## Po [Pm-3m], (001) surface, 9.9 Å film
GGA-PBEsol results
surface energy γ: 0.24 J/m2

## tetragonal Ta5VSn2 [P-4m2]
MS1 results
electronic DOS in a window of about ±0.4 eV centered on the Fermi energy: 1.038 states/eV per atom

## full-Heusler MnCu2In, Mg_Mn defect, 1/8 substitution
PBEsol+DMFT results
largest lasting magnetic moment of any d shell in the paramagnetic regime: 3.593 μB
maximum instantaneous local moment of a d shell: 3.713 μB

## tetragonal Ag2MnSnS4 [I-42m], Pb_Sn defect, 1/4 substitution
HSE results
energy of substitution: 1.16 eV